DFT results

## wurtzite AlN with 16.7% Mg and 16.7% Ti on the cation sublattice, (0001) epitaxial film, -3% biaxial strain, alloy modeled by one Al$_{32}$Mg$_{8}$Ti$_{8}$N$_{48}$ SQS
PBEsol results
remark: not checked against measurements
static permittivity perpendicular to c (at fixed strain): 9.66
static permittivity along c (at fixed strain): 11.39